Q: What does rMS-RPBEl give for the point defect Fe<sub>Si</sub> (6-fold site) in Pt<sub>2</sub>Si<sub>3</sub> (P6<sub>3</sub>/mmc) (dopant: Fe, 16.7%)?
A: The electronic density of states near the Fermi level (within about 0.4 eV) is 0.370 states/eV per atom, the spin polarization P close to the Fermi level is -0.91 %, the total spin moment m<sub>s</sub> of the cell is 3.064 μ_B and the largest atomic spin magnetic moment is 3.128 μ_B.